Calculated properties

## Co(CO)(NO)* → Co(NO)* + CO* on Co/Si-terminated CoSi(100)
harmonic transition-state theory on rev-vdW-DF2 results
remark: this method missed its lab check on barriers
log10(kf/s⁻¹) at 200 °C: 9.2
log10(kf/s⁻¹) at 300 °C: 10.0
log10(kf/s⁻¹) at 400 °C: 10.5
log10 of the reverse rate constant in s⁻¹ at 300 °C, per site at unit coverages: 10.7

## ethylcyclopentadiene dehydrogenation (EtCpH* → EtCp* + H*) on Ru(0001), EtCpH: 1-ethylcyclopentadiene
harmonic transition-state theory on rev-vdW-DF2 results
remark: this method missed its lab check on barriers
log10(kf/s⁻¹) at 200 °C: 11.9
log10(kf/s⁻¹) at 300 °C: 12.2
log10(kf/s⁻¹) at 400 °C: 12.5
log10 of the reverse rate constant in s⁻¹ at 300 °C, per site at unit coverages: 4.4
reactive sticking coefficient at 300 °C (log10): 0.0

## surface reaction CH2CCH2(a) → CH2C(a) + CH2(a) over Si-terminated IrSi(011) (axes b < a < c)
harmonic transition-state theory on rev-vdW-DF2 results
remark: this method missed its lab check on barriers
log10(kf/s⁻¹) at 200 °C: 3.0
log10(kf/s⁻¹) at 300 °C: 4.7
log10(kf/s⁻¹) at 400 °C: 6.0
log10 of the reverse rate constant in s⁻¹ at 300 °C, per site at unit coverages: 7.6
reactive sticking coefficient at 300 °C (log10): 0.0

## the reaction MoO2Cl2* + H* → MoO2Cl* + HCl* on Mo(110)
harmonic transition-state theory on optB88-vdW//rev-vdW-DF2 results
remark: the same calculation in rev-vdW-DF2 missed its lab check on barriers; probably too high; only an estimate, as no saddle converged
log10 of the site-normalized forward rate constant in s⁻¹ at unit coverages, 200 °C: -11.3
log10 of the site-normalized forward rate constant in s⁻¹ at unit coverages, 300 °C: -6.7
log10 of the site-normalized forward rate constant in s⁻¹ at unit coverages, 400 °C: -3.5
log10 of the reverse rate constant in s⁻¹ at 300 °C, per site at unit coverages: 9.7